Computed values

Formula; Symmetry; Functional; Result
rhombohedral Ga2SrI6; R3, #146; r²SCAN+rVV10; average volume per atom 41 A^3/atom
tetragonal RhMoTi2; P4/mmm, #123; r²SCAN; "mean net atomic charge of Ti from Bader analysis 1.27 e; mean net atomic charge of Mo from Bader analysis -1.07 e; mean net atomic charge of Rh from Bader analysis -1.46 e"
tetragonal Rh14NiMn; P4/mmm, #123; r²SCAN; "ρλ figure of merit along the worst transport axis 8.58 ×10⁻¹⁶ Ω m²; spin polarization of the current -25 %"
monoclinic C7H6N2O3S2; C2/c, #15; r²SCAN+rVV10; "average Bader volume of C 9.1 Å^3; average Bader volume of H 4.3 Å^3; average Bader volume of O 17.9 Å^3; average Bader volume of N 14.8 Å^3; average Bader volume of S 14.5 Å^3"
rhombohedral AlZnPdBa; R3m, #160; r²SCAN; "interband contribution to ε_2 at 0.5 eV 41; interband contribution to ε_2 at 0.75 eV 36; interband contribution to ε_2 at 1 eV 16; interband contribution to ε_2 at 1.25 eV 11; interband contribution to ε_2 at 1.5 eV 10; interband contribution to ε_2 at 2 eV 9.2"
hexagonal GaMgTm; P-62m, #189; r²SCAN; "5d-projected local density of states at the Fermi level per eV per thulium atom 0.19; 4s-projected local density of states at the Fermi level per eV per gallium atom 0.001; 4p-projected local density of states at the Fermi level per eV per gallium atom 0.083"
tetragonal Nb2TaTi; P4/mmm, #123; r²SCAN; "reflectivity for light of wavelength 450 nm 49 %; reflectivity for light of wavelength 550 nm 44 %; reflectivity for light of wavelength 633 nm 56 %; reflectivity for light of wavelength 650 nm 60 %"
monoclinic C10H16CdN6NiO2; C2/c, #15; r²SCAN+rVV10; average volume per atom 10 A^3/atom
monoclinic SnRh2Ca8; C2/m, #12; r²SCAN; "average Bader volume of Ca 18.5 Å^3; average Bader volume of Rh 57.5 Å^3; average Bader volume of Sn 66.4 Å^3"
trigonal Rh2FeBa4O9; P321, #150; r²SCAN+U; "spin splitting between the valence band edges 0.06 eV; opposite-spin conduction band edge above the CBM 0.01 eV"
orthorhombic Zn4CoZr; Pmma, #51; r²SCAN; formation energy per atom -0.2 eV atom⁻¹
CuGaI3Cl; P1; r²SCAN+rVV10; "m*_h (9° off [111]) 1.7 m₀; m*_h (15° off [11−1]) 3.4 m₀; m*_h (14° off [1−10]) 5.8 m₀"
tetragonal Al4ZnRh5; P4/mmm, #123; r²SCAN; average volume per atom 13 A^3/atom
tetragonal Zn2LaSr2; P4/mbm, #127; r²SCAN; "interband contribution to ε_2 at 0.5 eV 63; interband contribution to ε_2 at 0.75 eV 34; interband contribution to ε_2 at 1 eV 28; interband contribution to ε_2 at 1.25 eV 26; interband contribution to ε_2 at 1.5 eV 18; interband contribution to ε_2 at 2 eV 15"
monoclinic La3AsPO; P21/m, #11; r²SCAN+rVV10; calculated bandgap 0.0 eV
monoclinic BaP2; Pc, #7; r²SCAN+rVV10; "Ba 5p orbital occupancy per atom 6.0; VBM-referenced center of mass of the occupied Ba 5p partial DOS -13.49 eV; P 3p orbital occupancy per atom 4.0; VBM-referenced center of mass of the occupied P 3p partial DOS -3.23 eV"
C16H12N6Pd; P21/c; r²SCAN+rVV10; "minimum C–H interatomic distance 1.08 Å; d_NN(N–N) 1.33 Å; minimum C–N interatomic distance 1.34 Å; minimum Pd–N interatomic distance 2.01 Å"
Sc4GeS2; Cmcm; r²SCAN; "L* (CIELAB colour) 69; a* value -1; colour coordinate b* -1; CIELAB chroma 2"
tetragonal Ni3MoCa2P4; P-4m2, #115; r²SCAN; "interband contribution to ε_2 at 3 eV 11; interband contribution to ε_2 at 5 eV 9.3"
monoclinic FeCs3O3; P21/c, #14; r²SCAN+U; "minimum Fe–O interatomic distance 1.86 Å; minimum Cs–O interatomic distance 2.84 Å"
MnFeNi6; P4/mmm; r²SCAN; formation energy per atom -0.2 eV atom⁻¹
BaAgP; P63/mmc; r²SCAN+rVV10; "electron effective mass m_n* (density of states) 1.1 m₀; effective DOS N_c (T = 300 K) 2.9e+19 per cm³; CB1–CB2 separation 0.06 eV; effective mass of a hole (m*_h) 0.22 m₀; DOS effective mass m*_DOS (holes) 0.43 m₀; hole effective density of states (Nv) at 300 K 7e+18 per cm³"
monoclinic C12H17NO4S; P21, #4; r²SCAN+rVV10; average volume per atom 9 A^3/atom
YPd4Ge2; P42/mnm; r²SCAN; "plasma frequency 3.81 eV; rms electron group velocity at E_F 4.69 ×10⁵ m/s; ρ_0 × λ 17.2 ×10⁻¹⁶ Ω m²; minimum plasma energy ħω_p 3.43 eV; maximum plasma frequency 4.47 eV; ρλ product along the best axis 13.8 ×10⁻¹⁶ Ω m²"